Calculated properties

Formula & Symmetry & System & Method & Remark & Result \\
\hline
SiC & F-43m & interstitial Li at the Si core of the Lomer edge dislocation, Burgers vector 1/2⟨110⟩, line along ⟨110⟩, glide plane (001), core structure: 5/7 ring, one defect per 12.3 Å of line & HSE06 on r2SCAN geometries & the same calculation in r2SCAN missed its lab check in Si; the crystal between the cell's cores is strongly sheared & defect–dislocation binding energy at EF = EV + 0.34 eV, positive for attraction 1.58 eV; defect–dislocation binding energy at EF = EV + 2.18 eV, positive for attraction 1.58 eV \\
Si & Fd-3m & W on Si's site at the 90° Shockley partial, Burgers vector 1/6⟨112⟩, line along ⟨110⟩, glide plane (111), core structure: glide set, with the single-period reconstruction, one defect per 15.4 Å of line & HSE06 on r2SCAN geometries & the same calculation in r2SCAN missed its lab check; the clean core has a lower form, which was corrected for & binding energy to the dislocation in charge state 0 (positive = attractive) 1.22 eV; binding energy to the dislocation in charge state -1 (positive = attractive) 1.69 eV \\
GaAs & F-43m & B on Ga's site at the As core of the Lomer edge dislocation, Burgers vector 1/2⟨110⟩, line along ⟨110⟩, glide plane (001), core structure: 5/7 ring, one defect per 16.0 Å of line & HSE06 on r2SCAN geometries & the same calculation in r2SCAN missed its lab check in Si; the crystal between the cell's cores is strongly sheared & binding energy to the dislocation in charge state 0 (positive = attractive) 1.02 eV \\